First-principles data

Formula  Symmetry  System  Functional  Result
Cu4MgO3  Pm  -  r²SCAN  magnetic moment per atom 0.0 μ_B/atom
Na2Os2Sb5  Fmmm  spin polarisation off  r²SCAN  formation energy per atom 0.1 eV atom⁻¹